Simulation summary

r2SCAN meta-GGA gives a Zn atom (bonded to 4 O; 2.56 Å from the defect) at interstitial H (charge -1; as a hydroxyl; nearest metals Zn at 2.2 Å, Zn at 2.3 Å, Ga at 2.4 Å, Ga at 2.5 Å and Zn at 2.6 Å) in amorphous Ga-Zn oxide (Ga:Zn = 1:1) (remark: such values missed their lab check; a learned potential made the glass; metals trap two of the electrons; includes a lasting rearrangement of the glass) a quadrupole coupling C_Q of ⁶⁷Zn of 20.3 MHz and a field-gradient asymmetry η of 0.59.